Calculated properties

Sc2RhPt (P4/mmm, #123) | r²SCAN | Re(ε) at 633 nm -6.8 | imaginary dielectric function ε2(633 nm) 8.4
Y2RhB6 (Pbam) | r²SCAN | Re(ε) at 633 nm 7.6 | imaginary dielectric function ε2(633 nm) 15
TiNi5Si (P4/mmm) | r²SCAN | Re(ε) at 633 nm 0.18 | imaginary dielectric function ε2(633 nm) 42
Ca3Zn4Ge4 (Immm, #71) | r²SCAN | Re(ε) at 633 nm 15 | imaginary dielectric function ε2(633 nm) 17
Pd5AuBi (P4/mmm, #123) | r²SCAN | Re(ε) at 633 nm -8.6 | imaginary dielectric function ε2(633 nm) 17
Hf2WB6 (P6/mmm) | r²SCAN | Re(ε) at 633 nm -5.5 | imaginary dielectric function ε2(633 nm) 13
MoCo5 (P-62m) | r²SCAN | Re(ε) at 633 nm 4.8 | imaginary dielectric function ε2(633 nm) 37
SrAg4Sn2 (P42/mnm) | r²SCAN | Re(ε) at 633 nm -4.4 | imaginary dielectric function ε2(633 nm) 19
YAgSi (P-62m, #189) | r²SCAN | Re(ε) at 633 nm 8.4 | imaginary dielectric function ε2(633 nm) 17
Nb4Pt (C2/m, #12) | r²SCAN | Re(ε) at 633 nm -9.5 | imaginary dielectric function ε2(633 nm) 32
Hf5TaN6 (C2/m, #12) | r²SCAN | Re(ε) at 633 nm -21 | imaginary dielectric function ε2(633 nm) 5.2
Ti5Zn2C3 (R-3m, #166) | r²SCAN | Re(ε) at 633 nm 4.2 | imaginary dielectric function ε2(633 nm) 12